DFT results

Crystal & Symmetry & Case & Theory & Remark & Result \\
\hline
Ga1 P1 & - & Si-for-Ga substitution next to a Si-for-Ga substitution, charge +1, C2v symmetry, local vibrational mode: the 5th highest of 6 & r²SCAN & may lie within the host's longitudinal optical band & share of the mode's kinetic energy (on the other of the defect's two Si) 0.18; share of the mode's kinetic energy (on one of the defect's two Si) 0.18; share of the mode's kinetic energy (on a P 2.32 Å from the defect's Si) 0.15; share of the mode's kinetic energy (on a P 2.28 Å from the defect's Si, the highest in share of 4 such) 0.06; share of the mode's kinetic energy (on a P 2.28 Å from the defect's Si, the 2nd highest in share of 4 such) 0.06; share of the mode's kinetic energy (on a P 2.28 Å from the defect's Si, the 3rd highest in share of 4 such) 0.06 \\
cubic Y2O3 & #206 & Zr-for-Y substitution next to the H interstitial, charge 0, C1 symmetry, local vibrational mode: the 3rd highest of 3 & r²SCAN & - & share of the mode's kinetic energy (on the defect's H) 0.93; angle of the motion from a ⟨111⟩ direction (for the defect's H) 4 degrees \\
Ga1 N1 & - & Cd-for-Ga substitution next to the Be interstitial, charge +1, C1 but nearly Cs symmetry, local vibrational mode: the 7th highest of 7, in a phonon gap & r²SCAN & - & share of the mode's kinetic energy (on an N 1.60 Å from the defect's Be) 0.38; share of the mode's kinetic energy (on the defect's Be) 0.20; share of the mode's kinetic energy (on an N 1.67 Å from the defect's Be) 0.12; share of the mode's kinetic energy (on an N 1.68 Å from the defect's Be) 0.10; share of the mode's kinetic energy (on a Ga 2.21 Å from the defect's Be) 0.04; share of the mode's kinetic energy (on a Ga 2.29 Å from the defect's Be, the higher in share of 2 such) 0.04 \\
As1 Ga1 & - & Be-for-Ga substitution next to a N-for-As substitution, charge -1, C3v symmetry, local vibrational mode: the 3rd highest of 4 & r²SCAN & - & share of the mode's kinetic energy (on the defect's Be) 0.51; share of the mode's kinetic energy (on the defect's N) 0.34; share of the mode's kinetic energy (on a Ga 2.08 Å from the defect's N, the highest in share of 3 such) 0.03; share of the mode's kinetic energy (on a Ga 2.08 Å from the defect's N, the 2nd highest in share of 3 such) 0.03; share of the mode's kinetic energy (on a Ga 2.08 Å from the defect's N, the 3rd highest in share of 3 such) 0.03; angle of the motion from a ⟨111⟩ direction (for the defect's Be) 0 degrees \\
bixbyite In2O3 & Ia-3 & Si on In's site next to interstitial O, charge +1, C1 symmetry, local vibrational mode: the 5th highest of 5 found about its light atoms & r²SCAN & may lie within the host's longitudinal optical band & share of the mode's kinetic energy (on the defect's Si) 0.04 \\
4H-SiC & - & Mg-for-Si substitution, 4H polytype, charge -1, nearly C3v symmetry, local vibrational mode: the 3rd highest of 4, mostly of atoms other than the defect's Mg, in a phonon gap & r²SCAN & - & share of the mode's kinetic energy (on a C 2.09 Å from the defect's Mg) 0.57; share of the mode's kinetic energy (on a nearby Si) 0.07; share of the mode's kinetic energy (on the defect's Mg) 0.04 \\
Cd1 Te1 & - & Ag-for-Cd substitution next to a Na-for-Cd substitution, charge 0, Cs symmetry, local vibrational mode: the 3rd highest of 4 found about its light atoms & r²SCAN & may lie within the host's longitudinal optical band & share of the mode's kinetic energy (on a nearby Te, the highest in share of 3 such) 0.05; share of the mode's kinetic energy (on a Te 3.12 Å from the defect's Na, the lower in share of 2 such) 0.04; share of the mode's kinetic energy (on a nearby Te, the 2nd highest in share of 3 such) 0.04; share of the mode's kinetic energy (on a Te 3.11 Å from the defect's Na) 0.04; share of the mode's kinetic energy (on a nearby Te, the 3rd highest in share of 3 such) 0.03 \\
h-BN & - & C-for-B substitution next to a C-for-N substitution, at the measured lattice, charge 0, C2v symmetry, local vibrational mode: the only one, shared by the defect's C and C & r²SCAN & may lie within the host's longitudinal optical band & share of the mode's kinetic energy (on one of the defect's two C) 0.38; share of the mode's kinetic energy (on the other of the defect's two C) 0.33; share of the mode's kinetic energy (on an N 1.41 Å from the defect's C) 0.02; angle of the motion from the c axis (for one of the defect's two C) 90 degrees \\
α-quartz GeO2 & P3121 & Al on Ge's site next to Si on Ge's site, charge -1, C1 symmetry, local vibrational mode: the 10th highest of 11, in a phonon gap & r²SCAN & - & share of the mode's kinetic energy (on an O 1.64 Å from the defect's Si, the highest in share of 3 such) 0.24; share of the mode's kinetic energy (on an O 1.64 Å from the defect's Si, the 2nd highest in share of 3 such) 0.23; share of the mode's kinetic energy (on an O 1.59 Å from the defect's Si) 0.13; share of the mode's kinetic energy (on the defect's Si) 0.13; share of the mode's kinetic energy (on a nearby Ge, the higher in share of 2 such) 0.03; share of the mode's kinetic energy (on an O 1.64 Å from the defect's Si, the 3rd highest in share of 3 such) 0.03 \\
HfO2 & Pca21 & Zr on Hf's site next to interstitial H, charge -1, C1 symmetry, local vibrational mode: the 2nd highest of 3 & r²SCAN & - & share of the mode's kinetic energy (on the defect's H) 0.97 \\
2H-WSe2 & #194 & Re-for-W substitution next to the H interstitial, 2H polytype, at the measured lattice, charge +1, C2v symmetry, local vibrational mode: the 2nd highest of 3 & r²SCAN & - & share of the mode's kinetic energy (on the defect's H) 0.99; angle of the motion from the c axis (for the defect's H) 90 degrees \\
beta-Ga2O3 & C2/m & Si on Ga's site next to interstitial O, charge +1, at a 4-fold site of Ga and a 3-fold site of O, Cs symmetry, local vibrational mode: the 2nd highest of 5 & r²SCAN & - & share of the mode's kinetic energy (on the defect's Si) 0.39; share of the mode's kinetic energy (on an O 1.64 Å from the defect's Si) 0.26; share of the mode's kinetic energy (on an O 1.63 Å from the defect's Si, the higher in share of 2 such) 0.11; share of the mode's kinetic energy (on an O 1.63 Å from the defect's Si, the lower in share of 2 such) 0.09; share of the mode's kinetic energy (on the defect's O) 0.06; share of the mode's kinetic energy (on an O 1.43 Å from the defect's O) 0.03 \\
In1 P1 & - & Be-for-In substitution next to a P monovacancy, charge +2, C3v symmetry, local vibrational mode: the highest of 4 found about its light atoms, 2-fold degenerate & r²SCAN & the defect has a further local mode, which wasn't calculated; further local modes may be missing & share of the mode's kinetic energy (on the defect's Be) 0.82; share of the mode's kinetic energy (on a P 2.16 Å from the defect's Be, the highest in share of 3 such) 0.06; share of the mode's kinetic energy (on a P 2.16 Å from the defect's Be, the 2nd highest in share of 3 such) 0.06; share of the mode's kinetic energy (on a P 2.16 Å from the defect's Be, the 3rd highest in share of 3 such) 0.06 \\
HfZrO4 & Pc & C on O's site next to Y on Zr's site, polar orthorhombic phase, Hf and Zr in alternate (001) planes, charge +1, at a 3-fold site of O, C1 symmetry, local vibrational mode: the only one & r²SCAN & - & share of the mode's kinetic energy (on the defect's C) 0.74; share of the mode's kinetic energy (on an O 1.49 Å from the defect's C) 0.12; share of the mode's kinetic energy (on an O 1.50 Å from the defect's C) 0.11 \\
molybdenite (MoS2) & #194 & C-for-S substitution next to a S monovacancy, 2H polytype, at the measured lattice, charge -1, Cs but nearly C3v symmetry, local vibrational mode: the 3rd highest of 3 & r²SCAN & - & share of the mode's kinetic energy (on the defect's C) 0.72; share of the mode's kinetic energy (on a Mo 1.96 Å from the defect's C, the highest in share of 3 such) 0.08; share of the mode's kinetic energy (on a Mo 1.96 Å from the defect's C, the 2nd highest in share of 3 such) 0.07; share of the mode's kinetic energy (on a Mo 1.96 Å from the defect's C, the 3rd highest in share of 3 such) 0.06; angle of the motion from the c axis (for the defect's C) 3 degrees \\
tetragonal Hf1 O4 Si1 & #141 & F-for-O substitution next to a P-for-Si substitution, charge -4, C1 symmetry, local vibrational mode: the 3rd highest of 3, mostly of atoms other than the defect's P and F, in a phonon gap & r²SCAN & may lie within the host's longitudinal optical band & share of the mode's kinetic energy (on a nearby O, the 4th highest in share of 5 such) 0.06; share of the mode's kinetic energy (on a nearby O, the 5th highest in share of 5 such) 0.03 \\
C & Fd-3m & Sn on C's site next to interstitial C, charge -1, Cs symmetry, local vibrational mode: the 4th highest of 5 found about its light atoms, mostly of atoms other than the defect's C & r²SCAN & the defect has a further local mode, which wasn't calculated & share of the mode's kinetic energy (on a C 1.32 Å from the defect's C) 0.40; share of the mode's kinetic energy (on a nearby C, the highest in share of 3 such) 0.26; share of the mode's kinetic energy (on a nearby C, the 2nd highest in share of 3 such) 0.14; share of the mode's kinetic energy (on a C 1.39 Å from the defect's C) 0.07; share of the mode's kinetic energy (on a nearby C, the 3rd highest in share of 3 such) 0.05 \\
A-La2O3 & - & H interstitial next to the O self-interstitial, charge +1, at a 6-fold site of O, C1 symmetry, local vibrational mode: the highest of 4, mainly a stretch of O-H & r²SCAN & - & share of the mode's kinetic energy (on the defect's H) 0.94; share of the mode's kinetic energy (on an O 0.97 Å from the defect's H) 0.06; angle of the motion from the c axis (for the defect's H) 40 degrees \\
tungstenite (WS2) & #194 & N-for-S substitution next to a N-for-S substitution, 2H polytype, at the measured lattice, charge 0, Cs symmetry, local vibrational mode: the 7th highest of 8, mostly of atoms other than the defect's N and N, in a phonon gap & r²SCAN & - & share of the mode's kinetic energy (on a W 2.00 Å from the defect's N) 0.32; share of the mode's kinetic energy (on a W 2.01 Å from the defect's N, the higher in share of 2 such) 0.16; share of the mode's kinetic energy (on a W 2.01 Å from the defect's N, the lower in share of 2 such) 0.15; share of the mode's kinetic energy (on a W 2.02 Å from the defect's N, the higher in share of 2 such) 0.10; share of the mode's kinetic energy (on a W 2.02 Å from the defect's N, the lower in share of 2 such) 0.10 \\
Ga1 Sb1 & - & Be-for-Ga substitution next to a Sb monovacancy, charge 0, Cs symmetry, local vibrational mode: the highest of 3 & r²SCAN & - & share of the mode's kinetic energy (on the defect's Be) 0.95; share of the mode's kinetic energy (on a Sb 2.42 Å from the defect's Be, the higher in share of 2 such) 0.02; share of the mode's kinetic energy (on a Sb 2.42 Å from the defect's Be, the lower in share of 2 such) 0.02; angle of the motion from a ⟨110⟩ direction (for the defect's Be) 4 degrees \\
rhombohedral LaAlO3 & #167 & Hf-for-Al substitution next to the H interstitial, charge 0, C1 symmetry, local vibrational mode: the 3rd highest of 3 found about its light atoms & r²SCAN & - & share of the mode's kinetic energy (on the defect's H) 0.94; share of the mode's kinetic energy (on an O 2.05 Å from the defect's H) 0.03; share of the mode's kinetic energy (on an O 2.06 Å from the defect's H) 0.03; angle of the motion from the c axis (for the defect's H) 77 degrees \\
O1 Zn1 & - & Al-for-Zn substitution next to a Zn monovacancy, charge -1, C1 symmetry, local vibrational mode: the 4th highest of 7 found about its light atoms, mostly of atoms other than the defect's Al & r²SCAN & the defect has a further local mode, which wasn't calculated & share of the mode's kinetic energy (on an O 1.80 Å from the defect's Al, the higher in share of 2 such) 0.34; share of the mode's kinetic energy (on an O 1.80 Å from the defect's Al, the lower in share of 2 such) 0.29; share of the mode's kinetic energy (on an O 1.79 Å from the defect's Al) 0.19; share of the mode's kinetic energy (on the defect's Al) 0.07; share of the mode's kinetic energy (on an O 1.73 Å from the defect's Al) 0.06 \\
zinc-blende Si0.5Ge0.5 & #216 & Ge monovacancy next to the O interstitial, an ordered alloy, charge 0, C2v symmetry, local vibrational mode: the 2nd highest of 5, mostly of atoms other than the defect's O & r²SCAN & - & share of the mode's kinetic energy (on a Si 1.69 Å from the defect's O, the higher in share of 2 such) 0.45; share of the mode's kinetic energy (on a Si 1.69 Å from the defect's O, the lower in share of 2 such) 0.45; share of the mode's kinetic energy (on the defect's O) 0.09 \\
monoclinic ZrO2 & #14 & Si-for-Zr substitution next to a Sr-for-Zr substitution, charge -2, C1 symmetry, local vibrational mode: the 3rd highest of 3, mainly a stretch of O-Si & r²SCAN & the structure may be metastable in r2SCAN & share of the mode's kinetic energy (on an O 1.66 Å from the defect's Si) 0.64; share of the mode's kinetic energy (on the defect's Si) 0.18; share of the mode's kinetic energy (on an O 1.63 Å from the defect's Si) 0.06; share of the mode's kinetic energy (on an O 1.67 Å from the defect's Si) 0.06 \\